Cd5Se3Te2 [Imm2]; TPSS; hole effective mass mh* harmonically averaged over directions: 0.188 m_0